Computed values

D022-TiGa₃, +1.6% biaxial strain in the (100) plane, other dimensions held; LAK; density of states within about 0.2 eV of the Fermi level 0.317 states/eV per atom; mean Fermi velocity 6.311 10⁵ m/s